{"compound": "orthorhombic CdCuSSe", "space_group": "Pmm2, #25", "method": "PBE", "lowest ω_opt(Γ) (< 0 if imaginary) [cm^-1]": 56.77}
{"compound": "tetragonal Ag4FCl3", "space_group": "P4/mmm, #123", "method": "SevenNet-0 (machine-learned potential)", "lowest ω_opt(Γ) (< 0 if imaginary) [cm^-1]": -25.70}
{"compound": "alpha-lithium metagallate", "method": "PBE+D3(BJ)", "lowest ω_opt(Γ) (< 0 if imaginary) [cm^-1]": 218.7}
{"compound": "SnO2", "space_group": "P6222", "method": "r2SCAN", "lowest ω_opt(Γ) (< 0 if imaginary) [cm^-1]": -90.81, "⟨ε∞⟩": 2.767, "measured": "SnO2 (rutile, P42/mnm): electronic permittivity 4 (directional average)"}
{"compound": "HgZnTe2", "space_group": "P-4m2", "system": "-4.5% uniaxial strain along [001]", "method": "PBE", "lowest ω_opt(Γ) (< 0 if imaginary) [cm^-1]": 30.11}
{"compound": "rock salt lanthanum monoarsenide", "system": "+3% biaxial strain in the (001) plane", "method": "PBE", "lowest ω_opt(Γ) (< 0 if imaginary) [cm^-1]": 88.19}
{"compound": "MgH2SeO5", "space_group": "C2/c", "system": "on the lattice of MgH2SO5", "method": "PBEsol", "lowest ω_opt(Γ) (< 0 if imaginary) [cm^-1]": 54.10}
{"compound": "rhombohedral MoSiC2", "space_group": "R3m, #160", "method": "PET-MAD-S 1.6 (machine-learned potential)", "lowest ω_opt(Γ) (< 0 if imaginary) [cm^-1]": 175.4}
{"compound": "rhombohedral Ga2TeSe", "space_group": "R3m, #160", "system": "+2.25% uniaxial strain along [1-100], other dimensions held", "method": "PBE+D3(BJ)", "lowest ω_opt(Γ) (< 0 if imaginary) [cm^-1]": 48.90}
{"compound": "rhombohedral Al2CS", "space_group": "R3m, #160", "system": "+1% uniaxial strain along [1-100]", "method": "PBE", "lowest ω_opt(Γ) (< 0 if imaginary) [cm^-1]": 145.7}
{"compound": "hexagonal TaNbP2", "space_group": "P-6m2, #187", "method": "r²SCAN+rVV10", "lowest ω_opt(Γ) (< 0 if imaginary) [cm^-1]": 188.3}
{"compound": "TiNbGe2Si2", "space_group": "C2", "method": "MACE-MPA-0 (machine-learned potential)", "lowest ω_opt(Γ) (< 0 if imaginary) [cm^-1]": 132.1}
{"compound": "monoclinic NbTi2Si2Ge", "space_group": "P2/m, #10", "method": "PET-MAD-S 1.6 (machine-learned potential)", "lowest ω_opt(Γ) (< 0 if imaginary) [cm^-1]": 22.37}
{"compound": "trigonal InGaSb2", "space_group": "P3m1, #156", "system": "+2% biaxial strain in the (0001) plane, other dimensions held", "method": "PET-OMat-S+D3(BJ) (machine-learned potential)", "lowest ω_opt(Γ) (< 0 if imaginary) [cm^-1]": 29.68}
{"compound": "KLaZr2O6", "space_group": "Amm2", "method": "SevenNet-l3i5 (machine-learned potential)", "lowest ω_opt(Γ) (< 0 if imaginary) [cm^-1]": -35.07}
{"compound": "trigonal SbGa2As3", "space_group": "P3m1, #156", "method": "PET-OMAD-S (machine-learned potential)", "lowest ω_opt(Γ) (< 0 if imaginary) [cm^-1]": 27.22}
{"compound": "TiN (titanium(III) nitride)", "system": "-3% biaxial strain in the (001) plane", "method": "PET-OMAD-S (machine-learned potential)", "lowest ω_opt(Γ) (< 0 if imaginary) [cm^-1]": 488.7}
{"compound": "cubic Pt2BeSi", "space_group": "Fm-3m, #225", "system": "on the lattice of Pt2BeGa", "method": "SevenNet-0 (machine-learned potential)", "lowest ω_opt(Γ) (< 0 if imaginary) [cm^-1]": -58.12}
{"compound": "tetragonal ZnO (zinc monoxide)", "space_group": "P42/mnm, #136", "system": "-2.25% uniaxial strain along [100], other dimensions held", "method": "PET-OMat-S (machine-learned potential)", "lowest ω_opt(Γ) (< 0 if imaginary) [cm^-1]": 45.76}
{"compound": "cubic Ag2AuBi", "space_group": "F-43m, #216", "method": "PET-OMat-S (machine-learned potential)", "lowest ω_opt(Γ) (< 0 if imaginary) [cm^-1]": 42.25}
{"compound": "orthorhombic Ge3Si5", "space_group": "Amm2, #38", "system": "-1.6% uniaxial strain along [010]", "method": "LDA", "lowest ω_opt(Γ) (< 0 if imaginary) [cm^-1]": 73.70}
{"compound": "trigonal InGaP2", "space_group": "P3m1, #156", "system": "+4.5% biaxial strain in the (0001) plane", "method": "GFN1-xTB (tight binding)", "lowest ω_opt(Γ) (< 0 if imaginary) [cm^-1]": 43.00}
{"compound": "cubic Ni3O4", "space_group": "Fd-3m, #227", "system": "+1% biaxial strain in the (001) plane", "method": "PET-OMat-S (machine-learned potential)", "lowest ω_opt(Γ) (< 0 if imaginary) [cm^-1]": -40.00}
{"compound": "tetragonal GaBSb2", "space_group": "P-4m2, #115", "method": "PBE", "lowest ω_opt(Γ) (< 0 if imaginary) [cm^-1]": 70.51}